Computed values

At the GGA-PBEsol level, MnAg3Se4 (I-42m) shows a density of electronic states g(E) within roughly 0.4 eV on either side of the Fermi level of 0.474 states/eV per atom, a spin polarization P close to the Fermi level of 52.92 % and a maximum atom-resolved spin moment of 2.374 Bohr magnetons.